Simulation summary

- (2×1)-reconstructed Ge(100) with one H on every dimer atom after H→Br exchange of 0.8 per nm², 1.28 nm^2 surface supercell: r2SCAN+rVV10 (remark: from a provisional projection) mean Br-Ge ICOHP (added Br bonded to 1 Ge) -5.44 eV, mean Br-Ge bond order ICOBI (added Br bonded to 1 Ge) 0.87